First-principles data

r2SCAN predicts that NbSi2C3 (space group P3m1, No. 156) (under 6 GPa) has a volume of 11.3 Å³ per atom.
MACE-MPA-0 (machine-learned potential) gives CoCu3Al4 (space group Cmmm) a volume of 12.7 Å³ per atom.
r2SCAN gives Cu3AgZn2Si2Te8 (space group C2) (+0.5% biaxial strain in the (010) plane) a volume of 27.5 Å³ per atom.
MS1 predicts that MoW6Al (space group R-3m, No. 166) has a volume of 15.5 Å³ per atom.